{"compound": "clean Si(001)-2×1 with rebonded SB steps", "system": "reaction SnH4(g) → SnH3* + H* (dissociative adsorption) at the two atoms of the upper terrace's last dimer (bare Si and bare Si), 4.73 nm² cell", "method": "r²SCAN+rVV10", "remark": "the steps were kept buckled, though a level form with spins is lower in some methods", "length of the newly formed Sn-Si bond in the product [Å]": 2.57, "length of the newly formed H-Si bond in the product [Å]": 1.49}